First-principles data

Calculations on an O atom (bonded to 1 In, 1 Ga and 2 Zn; 2.93 Å from the defect) at an O vacancy holding one H (charge +1; as H on metal; the missing O was bonded to 2 In, 1 Ga and 1 Zn; nearest metals Ga at 1.6 Å, Zn at 2.0 Å, In at 2.2 Å, In at 2.6 Å and Zn at 3.3 Å) in amorphous InGaZnO4 (cooled at 3 K/ps) with LAK on r2SCAN geometries (remark: such values missed their lab check; a learned potential made the glass) yield a ¹⁷O quadrupole coupling constant (C_Q) of -3.58 MHz.